CCSD(T)//ωB97X-D3(BJ) gives the gas-phase dissociative electron attachment e⁻ + CuCp(N2) → Cu(N2)⁻ + Cp (remark: not checked against measurements; some of this molecule's thresholds have a large triples correction) a thermochemical threshold energy at 0 K of 2.61 eV.
B2GP-PLYP-D3(BJ)//ωB97X-D3(BJ) predicts that the gas-phase dissociative ionization e⁻ + Ru(acac)2(cod) → Ru(acac)(cod) + acac⁺ (rearranged) + 2 e⁻ (acac: acetylacetonato, cod: 1,5-cyclooctadiene) (remark: not checked against measurements) has a thermochemical threshold energy at 0 K of 11.34 eV.